Calculated properties

formula & case & method & remark & result \\
\hline
a-InGaZnO$_{4}$ at a low density of 5.24 g/cm³ & interstitial H (charge 0; as H on metal; nearest metals Zn at 1.7 Å, Zn at 1.8 Å, In at 3.0 Å, Zn at 3.1 Å and Ga at 3.5 Å) & r2SCAN & not checked against measurements; a learned potential made the glass; the structure isn't a minimum in HSE06; this form is never the stable one in HSE06 & rms EPR linewidth ΔB$_{rms}$ (whole pattern, In, Ga and H hyperfine structure) 14.7 mT; overall ESR hyperfine broadening from In, Ga and H nuclei (standard deviation σ, single dominant nucleus excluded) 6.9 mT; PR_spin (fraction of cell, ≈170 atoms) 0.052 \\
In-Ga-Zn oxide (amorphous, 1:1:2 metal atomic ratio) & interstitial H (charge 0; as H on metal; nearest metals Zn at 1.7 Å, Zn at 1.7 Å, Ga at 2.7 Å, Zn at 3.1 Å and In at 3.2 Å) & r2SCAN & not checked against measurements; a learned potential made the glass; the structure isn't a minimum in HSE06; this form is never the stable one in HSE06 & rms EPR linewidth ΔB$_{rms}$ (whole pattern, In, Ga and H hyperfine structure) 11.7 mT; overall ESR hyperfine broadening from In, Ga and H nuclei (standard deviation σ, single dominant nucleus excluded) 6.1 mT; PR_spin (fraction of cell, ≈160 atoms) 0.055 \\
In-Ga-Zn oxide (amorphous, 1:2:1 metal atomic ratio) & O vacancy (charge +1; the missing O was bonded to 3 Ga; nearest metals Ga at 1.7 Å, Ga at 1.9 Å, Ga at 2.6 Å, Ga at 3.4 Å and Zn at 3.4 Å) & HSE06 on r2SCAN geometries & not checked against measurements; a learned potential made the glass; this form is never the stable one in HSE06 & rms EPR linewidth ΔB$_{rms}$ (whole pattern, In, Ga and H hyperfine structure) 62.5 mT; overall ESR hyperfine broadening from In, Ga and H nuclei (standard deviation σ, single dominant nucleus excluded) 40.1 mT; PR_spin (fraction of cell, ≈170 atoms) 0.042 \\
In-Ga-Zn oxide (amorphous, 1:4:1 metal atomic ratio) & O vacancy holding one H (charge 0; as H on metal; the missing O was bonded to 2 Ga and 1 Zn; nearest metals Ga at 1.8 Å, Ga at 2.0 Å, Zn at 2.1 Å, Ga at 2.9 Å and Ga at 3.6 Å) & HSE06 on r2SCAN geometries & not checked against measurements; a learned potential made the glass; it may ionize in a larger cell; this form is never the stable one in HSE06 & rms EPR linewidth ΔB$_{rms}$ (whole pattern, In, Ga and H hyperfine structure) 158.8 mT; overall ESR hyperfine broadening from In, Ga and H nuclei (standard deviation σ, single dominant nucleus excluded) 16.9 mT; PR_spin (fraction of cell, ≈170 atoms) 0.021 \\
In-Ga-Zn oxide (amorphous, 2:3:1 metal atomic ratio) & O vacancy holding one H (charge 0; as H on metal; the missing O was bonded to 1 In and 2 Ga; nearest metals In at 2.0 Å, Zn at 2.2 Å, In at 3.1 Å, Ga at 3.2 Å and Ga at 3.2 Å) & LAK on r2SCAN geometries & not checked against measurements; a learned potential made the glass; this form is never the stable one in HSE06 & rms EPR linewidth ΔB$_{rms}$ (whole pattern, In, Ga and H hyperfine structure) 453.6 mT; overall ESR hyperfine broadening from In, Ga and H nuclei (standard deviation σ, single dominant nucleus excluded) 21.8 mT; PR_spin (fraction of cell, ≈170 atoms) 0.038 \\
amorphous In-Ga-O with In:Ga = 1:1 & O vacancy (charge +1; the missing O was bonded to 1 In and 2 Ga; nearest metals Ga at 1.8 Å, Ga at 1.9 Å, In at 2.3 Å, In at 3.5 Å and Ga at 3.6 Å) & LAK on r2SCAN geometries & not checked against measurements; a learned potential made the glass; this form is never the stable one in HSE06 & rms EPR linewidth ΔB$_{rms}$ (whole pattern, In, Ga and H hyperfine structure) 48.1 mT; overall ESR hyperfine broadening from In, Ga and H nuclei (standard deviation σ, single dominant nucleus excluded) 21.2 mT; PR_spin (fraction of cell, ≈180 atoms) 0.052 \\
amorphous In-Zn-O with In:Zn = 1:5 & O vacancy (charge +1; the missing O was bonded to 3 In; nearest metals In at 1.9 Å, In at 2.2 Å, In at 2.9 Å, Zn at 3.1 Å and Zn at 3.2 Å) & LAK on r2SCAN geometries & not checked against measurements; a learned potential made the glass; it may ionize in a larger cell; this form is never the stable one in HSE06 & rms EPR linewidth ΔB$_{rms}$ (whole pattern, In, Ga and H hyperfine structure) 213.3 mT; overall ESR hyperfine broadening from In, Ga and H nuclei (standard deviation σ, single dominant nucleus excluded) 103.1 mT; PR_spin (fraction of cell, ≈150 atoms) 0.071 \\
In-Ga-Zn oxide (amorphous, 1:3:2 metal atomic ratio) & O vacancy holding one H (charge 0; as H on metal; the missing O was bonded to 1 In and 3 Ga; nearest metals Ga at 1.7 Å, In at 2.2 Å, Ga at 2.3 Å, Ga at 2.4 Å and Ga at 3.0 Å) & LAK on r2SCAN geometries & not checked against measurements; a learned potential made the glass; this form is never the stable one in HSE06 & rms EPR linewidth ΔB$_{rms}$ (whole pattern, In, Ga and H hyperfine structure) 164.7 mT; overall ESR hyperfine broadening from In, Ga and H nuclei (standard deviation σ, single dominant nucleus excluded) 64.5 mT; PR_spin (fraction of cell, ≈170 atoms) 0.048 \\
In-Ga-Zn oxide (amorphous, 5:1:6 metal atomic ratio) & interstitial H (charge 0; as H on metal; nearest metals Zn at 1.7 Å, Zn at 1.7 Å, In at 3.0 Å, Ga at 3.3 Å and Zn at 3.7 Å) & HSE06 on r2SCAN geometries & not checked against measurements; a learned potential made the glass; the structure isn't a minimum in HSE06; this form is never the stable one in HSE06 & rms EPR linewidth ΔB$_{rms}$ (whole pattern, In, Ga and H hyperfine structure) 13.0 mT; overall ESR hyperfine broadening from In, Ga and H nuclei (standard deviation σ, single dominant nucleus excluded) 5.0 mT; PR_spin (fraction of cell, ≈160 atoms) 0.049 \\
amorphous form of Ga$_{2}$O$_{3}$ & interstitial H (charge 0; as a hydroxyl; nearest metals Ga at 2.4 Å, Ga at 2.6 Å, Ga at 2.6 Å, Ga at 3.2 Å and Ga at 3.2 Å) & r2SCAN & not checked against measurements; a learned potential made the glass; this form is never the stable one in HSE06 & rms EPR linewidth ΔB$_{rms}$ (whole pattern, In, Ga and H hyperfine structure) 96.3 mT; overall ESR hyperfine broadening from In, Ga and H nuclei (standard deviation σ, single dominant nucleus excluded) 12.2 mT; PR_spin (fraction of cell, ≈180 atoms) 0.029 \\
amorphous In-Ga-Zn oxide (In:Ga:Zn = 3:1:1) & O vacancy holding one H (charge 0; as H on metal; the missing O was bonded to 4 In; nearest metals In at 2.1 Å, In at 2.1 Å, In at 2.6 Å, In at 2.6 Å and In at 2.9 Å) & HSE06 on r2SCAN geometries & not checked against measurements; a learned potential made the glass; it may ionize in a larger cell; this form is never the stable one in HSE06 & rms EPR linewidth ΔB$_{rms}$ (whole pattern, In, Ga and H hyperfine structure) 472.6 mT; overall ESR hyperfine broadening from In, Ga and H nuclei (standard deviation σ, single dominant nucleus excluded) 64.8 mT; PR_spin (fraction of cell, ≈170 atoms) 0.033 \\
In-Ga-Zn oxide (amorphous, 1:3:6 metal atomic ratio) & O vacancy holding one H (charge 0; as H on metal; the missing O was bonded to 2 Ga and 1 Zn; nearest metals Ga at 1.8 Å, Zn at 2.0 Å, Ga at 2.4 Å, Zn at 2.5 Å and Zn at 3.1 Å) & HSE06 on r2SCAN geometries & not checked against measurements; a learned potential made the glass; it may ionize in a larger cell; this form is never the stable one in HSE06 & rms EPR linewidth ΔB$_{rms}$ (whole pattern, In, Ga and H hyperfine structure) 45.4 mT; overall ESR hyperfine broadening from In, Ga and H nuclei (standard deviation σ, single dominant nucleus excluded) 2.9 mT; PR_spin (fraction of cell, ≈150 atoms) 0.048 \\
amorphous Ga-Zn oxide (Ga:Zn = 1:1) & O vacancy holding one H (charge 0; as H on metal; the missing O was bonded to 2 Ga and 1 Zn; nearest metals Ga at 1.6 Å, Ga at 2.0 Å, Zn at 2.2 Å, Ga at 3.3 Å and Ga at 3.5 Å) & r2SCAN & not checked against measurements; a learned potential made the glass; it may ionize in a larger cell; this form is never the stable one in HSE06 & rms EPR linewidth ΔB$_{rms}$ (whole pattern, In, Ga and H hyperfine structure) 145.2 mT; overall ESR hyperfine broadening from In, Ga and H nuclei (standard deviation σ, single dominant nucleus excluded) 7.0 mT; PR_spin (fraction of cell, ≈160 atoms) 0.027 \\
amorphous Ga-Zn-O with Ga:Zn = 5:1 & O vacancy holding one H (charge 0; as H on metal; the missing O was bonded to 3 Ga; nearest metals Ga at 1.7 Å, Ga at 1.8 Å, Ga at 2.0 Å, Ga at 3.2 Å and Ga at 3.5 Å) & HSE06 on r2SCAN geometries & not checked against measurements; a learned potential made the glass; this form is never the stable one in HSE06 & rms EPR linewidth ΔB$_{rms}$ (whole pattern, In, Ga and H hyperfine structure) 98.6 mT; overall ESR hyperfine broadening from In, Ga and H nuclei (standard deviation σ, single dominant nucleus excluded) 22.8 mT; PR_spin (fraction of cell, ≈170 atoms) 0.036 \\
In-Ga-Zn oxide (amorphous, 2:1:3 metal atomic ratio) & O vacancy (charge +1; the missing O was bonded to 1 In, 1 Ga and 2 Zn; nearest metals Ga at 1.8 Å, Zn at 2.2 Å, Zn at 2.3 Å, In at 2.5 Å and Zn at 3.5 Å) & HSE06 on r2SCAN geometries & not checked against measurements; a learned potential made the glass; this form is never the stable one in HSE06 & rms EPR linewidth ΔB$_{rms}$ (whole pattern, In, Ga and H hyperfine structure) 58.4 mT; overall ESR hyperfine broadening from In, Ga and H nuclei (standard deviation σ, single dominant nucleus excluded) 10.6 mT; PR_spin (fraction of cell, ≈160 atoms) 0.047 \\
In-Ga-Zn oxide (amorphous, 4:1:1 metal atomic ratio) & O vacancy (charge +1; the missing O was bonded to 3 In; nearest metals In at 1.8 Å, In at 2.3 Å, In at 2.7 Å, In at 3.8 Å and In at 3.9 Å) & LAK on r2SCAN geometries & not checked against measurements; a learned potential made the glass; it may ionize in a larger cell; this form is never the stable one in HSE06 & rms EPR linewidth ΔB$_{rms}$ (whole pattern, In, Ga and H hyperfine structure) 213.9 mT; overall ESR hyperfine broadening from In, Ga and H nuclei (standard deviation σ, single dominant nucleus excluded) 127.8 mT; PR_spin (fraction of cell, ≈170 atoms) 0.081 \\
In-Ga-Zn oxide (amorphous, 1:1:4 metal atomic ratio) & O vacancy (charge +1; the missing O was bonded to 1 Ga and 2 Zn; nearest metals Ga at 1.7 Å, Zn at 1.9 Å, Zn at 2.8 Å, Ga at 3.3 Å and Zn at 3.4 Å) & LAK on r2SCAN geometries & not checked against measurements; a learned potential made the glass; this form is never the stable one in HSE06 & rms EPR linewidth ΔB$_{rms}$ (whole pattern, In, Ga and H hyperfine structure) 51.2 mT; overall ESR hyperfine broadening from In, Ga and H nuclei (standard deviation σ, single dominant nucleus excluded) 1.1 mT; PR_spin (fraction of cell, ≈160 atoms) 0.051 \\
In-Ga-Zn oxide (amorphous, 2:1:2 metal atomic ratio) & O vacancy holding one H (charge 0; as H on metal; the missing O was bonded to 2 In and 1 Zn; nearest metals Zn at 1.8 Å, In at 2.1 Å, In at 2.4 Å, Zn at 2.9 Å and Ga at 3.6 Å) & LAK on r2SCAN geometries & not checked against measurements; a learned potential made the glass; this form is never the stable one in HSE06 & rms EPR linewidth ΔB$_{rms}$ (whole pattern, In, Ga and H hyperfine structure) 306.0 mT; overall ESR hyperfine broadening from In, Ga and H nuclei (standard deviation σ, single dominant nucleus excluded) 5.9 mT; PR_spin (fraction of cell, ≈160 atoms) 0.040 \\
amorphous In-Zn-O with In:Zn = 1:3 & interstitial H (charge 0; as H on metal; nearest metals Zn at 1.7 Å, Zn at 1.8 Å, Zn at 2.5 Å, Zn at 2.8 Å and Zn at 2.8 Å) & r2SCAN & not checked against measurements; a learned potential made the glass; the structure isn't a minimum in HSE06; this form is never the stable one in HSE06 & rms EPR linewidth ΔB$_{rms}$ (whole pattern, In, Ga and H hyperfine structure) 12.8 mT; overall ESR hyperfine broadening from In, Ga and H nuclei (standard deviation σ, single dominant nucleus excluded) 3.9 mT; PR_spin (fraction of cell, ≈150 atoms) 0.075 \\
amorphous Ga-Zn-O with Ga:Zn = 2:1 & O vacancy (charge +1; the missing O was bonded to 3 Ga; nearest metals Ga at 1.5 Å, Ga at 2.0 Å, Ga at 2.9 Å, Zn at 3.4 Å and Ga at 3.5 Å) & HSE06 on r2SCAN geometries & not checked against measurements; a learned potential made the glass; this form is never the stable one in HSE06 & rms EPR linewidth ΔB$_{rms}$ (whole pattern, In, Ga and H hyperfine structure) 59.1 mT; overall ESR hyperfine broadening from In, Ga and H nuclei (standard deviation σ, single dominant nucleus excluded) 38.5 mT; PR_spin (fraction of cell, ≈170 atoms) 0.042 \\
amorphous In-Ga-O with In:Ga = 1:2 & O vacancy (charge +1; the missing O was bonded to 1 In and 3 Ga; nearest metals Ga at 2.1 Å, In at 2.1 Å, Ga at 2.2 Å, Ga at 2.4 Å and Ga at 3.2 Å) & LAK on r2SCAN geometries & not checked against measurements; a learned potential made the glass; it may ionize in a larger cell; this form is never the stable one in HSE06 & rms EPR linewidth ΔB$_{rms}$ (whole pattern, In, Ga and H hyperfine structure) 434.5 mT; overall ESR hyperfine broadening from In, Ga and H nuclei (standard deviation σ, single dominant nucleus excluded) 15.2 mT; PR_spin (fraction of cell, ≈180 atoms) 0.035 \\
amorphous In-Zn-O with In:Zn = 2:1 & O vacancy (charge +1; the missing O was bonded to 3 In and 1 Zn; nearest metals In at 1.8 Å, In at 2.2 Å, Zn at 2.2 Å, In at 2.8 Å and In at 3.6 Å) & LAK on r2SCAN geometries & not checked against measurements; a learned potential made the glass; it may ionize in a larger cell; this form is never the stable one in HSE06 & rms EPR linewidth ΔB$_{rms}$ (whole pattern, In, Ga and H hyperfine structure) 390.6 mT; overall ESR hyperfine broadening from In, Ga and H nuclei (standard deviation σ, single dominant nucleus excluded) 36.2 mT; PR_spin (fraction of cell, ≈170 atoms) 0.055 \\
amorphous In-Ga-O with In:Ga = 2:1 & O vacancy (charge +1; the missing O was bonded to 1 In and 2 Ga; nearest metals Ga at 1.8 Å, Ga at 2.1 Å, In at 2.3 Å, In at 3.1 Å and In at 3.5 Å) & LAK on r2SCAN geometries & not checked against measurements; a learned potential made the glass; it may ionize in a larger cell; this form is never the stable one in HSE06 & rms EPR linewidth ΔB$_{rms}$ (whole pattern, In, Ga and H hyperfine structure) 97.8 mT; overall ESR hyperfine broadening from In, Ga and H nuclei (standard deviation σ, single dominant nucleus excluded) 64.2 mT; PR_spin (fraction of cell, ≈180 atoms) 0.046 \\
In-Ga-Zn oxide (amorphous, 3:1:2 metal atomic ratio) & interstitial H (charge 0; as H on metal; nearest metals Zn at 1.7 Å, Zn at 1.9 Å, Zn at 2.7 Å, In at 3.0 Å and Zn at 3.1 Å) & HSE06 on r2SCAN geometries & not checked against measurements; a learned potential made the glass; the structure isn't a minimum in HSE06; this form is never the stable one in HSE06 & rms EPR linewidth ΔB$_{rms}$ (whole pattern, In, Ga and H hyperfine structure) 17.7 mT; overall ESR hyperfine broadening from In, Ga and H nuclei (standard deviation σ, single dominant nucleus excluded) 6.7 mT; PR_spin (fraction of cell, ≈170 atoms) 0.036 \\